DFT results

Ca4As2HBr (R-3m, No. 166) by DFT-PBEsol -> ΔE_f -1.22 eV/atom
ScAuSn (Pnma, No. 62) by AM05 (remark: doubtful: it includes the strain energy of another functional's geometry) -> ΔE_f -0.65 eV/atom
Ga2Te5 (Cmc21, No. 36) by N12 (remark: doubtful: it includes the strain energy of another functional's geometry) -> ΔE_f -0.24 eV/atom
Mo2ZrSnS8 (Amm2, No. 38) by r²SCAN+D3(BJ) (remark: doubtful: it includes the strain energy of another functional's geometry) -> ΔE_f -0.81 eV/atom